First-principles data

DFT-r2SCAN gives Au₈InMg₂ [Immm] a plasma frequency ω_p of 6.07 eV, a v_F,rms of 10.0 ×10⁵ m/s, a resistivity–mean free path product (ρλ) of 14.0 ×10⁻¹⁶ Ω m², a lowest Drude plasma frequency of 4.80 eV, a maximum plasma frequency of 6.79 eV and a resistivity–mean free path product along the best axis of 11.2 ×10⁻¹⁶ Ω m². DFT-r2SCAN predicts that HfNb₂Zn [P4/mmm] has a plasma frequency ω_p of 4.34 eV, a v_F,rms of 4.26 ×10⁵ m/s, a resistivity–mean free path product (ρλ) of 11.9 ×10⁻¹⁶ Ω m², a lowest Drude plasma frequency of 4.25 eV, a maximum plasma frequency of 4.52 eV and a resistivity–mean free path product along the best axis of 11.1 ×10⁻¹⁶ Ω m². DFT-r2SCAN predicts that Bi₃C₃Sc₄Y₂ [C2/c] has a plasma frequency ω_p of 2.99 eV, a v_F,rms of 4.76 ×10⁵ m/s, a resistivity–mean free path product (ρλ) of 31.1 ×10⁻¹⁶ Ω m², a lowest Drude plasma frequency of 0.86 eV, a maximum plasma frequency of 3.67 eV and a resistivity–mean free path product along the best axis of 21.4 ×10⁻¹⁶ Ω m². DFT-r2SCAN predicts that CrV₂W [P4/mmm] has a plasma frequency ω_p of 5.59 eV, a v_F,rms of 4.17 ×10⁵ m/s, a resistivity–mean free path product (ρλ) of 7.49 ×10⁻¹⁶ Ω m², a lowest Drude plasma frequency of 4.06 eV, a maximum plasma frequency of 6.22 eV and a resistivity–mean free path product along the best axis of 5.98 ×10⁻¹⁶ Ω m². DFT-r2SCAN predicts that Zr6GaBi [Pm-3] has a plasma frequency ω_p of 3.47 eV, a v_F,rms of 3.43 ×10⁵ m/s, a resistivity–mean free path product (ρλ) of 14.7 ×10⁻¹⁶ Ω m² and a transport spin polarisation of 23 %. DFT-r2SCAN predicts that CN₄Ti₈ [P4̄m2] has a plasma frequency ω_p of 2.78 eV, a v_F,rms of 2.41 ×10⁵ m/s, a resistivity–mean free path product (ρλ) of 17.9 ×10⁻¹⁶ Ω m², a lowest Drude plasma frequency of 2.66 eV, a maximum plasma frequency of 3.00 eV and a resistivity–mean free path product along the best axis of 16.2 ×10⁻¹⁶ Ω m². DFT-r2SCAN predicts that Al₃La₂Pd₄Si [P4̄m2] has a plasma frequency ω_p of 4.04 eV, a v_F,rms of 4.31 ×10⁵ m/s, a resistivity–mean free path product (ρλ) of 14.0 ×10⁻¹⁶ Ω m², a lowest Drude plasma frequency of 2.85 eV, a maximum plasma frequency of 4.52 eV and a resistivity–mean free path product along the best axis of 11.0 ×10⁻¹⁶ Ω m². DFT-r2SCAN predicts that La5Cu2Zn5 [C2/m] has a plasma frequency ω_p of 2.66 eV, a v_F,rms of 2.68 ×10⁵ m/s, a resistivity–mean free path product (ρλ) of 20.1 ×10⁻¹⁶ Ω m², a lowest Drude plasma frequency of 2.25 eV, a maximum plasma frequency of 3.23 eV and a resistivity–mean free path product along the best axis of 14.3 ×10⁻¹⁶ Ω m². DFT-r2SCAN predicts that Fe₄Pd₅Rh₄ [I4/m] has a plasma frequency ω_p of 4.30 eV, a v_F,rms of 3.82 ×10⁵ m/s, a resistivity–mean free path product (ρλ) of 13.5 ×10⁻¹⁶ Ω m², a lowest Drude plasma frequency of 4.26 eV, a maximum plasma frequency of 4.38 eV and a resistivity–mean free path product along the best axis of 12.1 ×10⁻¹⁶ Ω m². DFT-r2SCAN gives Co₄Si₆Y [I4̄2m] a plasma frequency ω_p of 2.65 eV, a v_F,rms of 2.93 ×10⁵ m/s, a resistivity–mean free path product (ρλ) of 22.9 ×10⁻¹⁶ Ω m², a lowest Drude plasma frequency of 1.54 eV, a maximum plasma frequency of 3.06 eV and a resistivity–mean free path product along the best axis of 17.8 ×10⁻¹⁶ Ω m². DFT-r2SCAN gives Co₂GaRhSc₄ [R3̄m] a plasma frequency ω_p of 1.30 eV, a v_F,rms of 2.12 ×10⁵ m/s, a resistivity–mean free path product (ρλ) of 66.1 ×10⁻¹⁶ Ω m², a lowest Drude plasma frequency of 0.44 eV, a maximum plasma frequency of 1.57 eV and a resistivity–mean free path product along the best axis of 46.0 ×10⁻¹⁶ Ω m². DFT-r2SCAN gives Au₄Ir₃La₈Pd [R3̄m] a plasma frequency ω_p of 3.33 eV, a v_F,rms of 4.61 ×10⁵ m/s, a resistivity–mean free path product (ρλ) of 22.7 ×10⁻¹⁶ Ω m², a lowest Drude plasma frequency of 3.17 eV, a maximum plasma frequency of 3.62 eV and a resistivity–mean free path product along the best axis of 19.8 ×10⁻¹⁶ Ω m². DFT-r2SCAN predicts that FeRbSe₃V [P2₁/m] has a plasma frequency ω_p of 1.06 eV, a v_F,rms of 2.06 ×10⁵ m/s, a resistivity–mean free path product (ρλ) of 103 ×10⁻¹⁶ Ω m², a lowest Drude plasma frequency of 0.15 eV, a maximum plasma frequency of 1.77 eV and a resistivity–mean free path product along the best axis of 37.8 ×10⁻¹⁶ Ω m². DFT-r2SCAN predicts that Ce₂PPt₈ [Amm2] has a plasma frequency ω_p of 3.05 eV, a v_F,rms of 3.24 ×10⁵ m/s, a resistivity–mean free path product (ρλ) of 20.8 ×10⁻¹⁶ Ω m², a lowest Drude plasma frequency of 2.59 eV, a maximum plasma frequency of 3.57 eV and a resistivity–mean free path product along the best axis of 15.5 ×10⁻¹⁶ Ω m². DFT-r2SCAN gives Ag₉Au₂Sb [P4/mmm] a plasma frequency ω_p of 6.64 eV, a v_F,rms of 10.9 ×10⁵ m/s, a resistivity–mean free path product (ρλ) of 12.6 ×10⁻¹⁶ Ω m², a lowest Drude plasma frequency of 6.61 eV, a maximum plasma frequency of 6.65 eV and a resistivity–mean free path product along the best axis of 12.4 ×10⁻¹⁶ Ω m². DFT-r2SCAN predicts that Mn₂Si [P6₃/mmc] has a plasma frequency ω_p of 4.29 eV, a v_F,rms of 5.12 ×10⁵ m/s, a resistivity–mean free path product (ρλ) of 15.1 ×10⁻¹⁶ Ω m², a lowest Drude plasma frequency of 3.91 eV, a maximum plasma frequency of 4.47 eV and a resistivity–mean free path product along the best axis of 14.7 ×10⁻¹⁶ Ω m².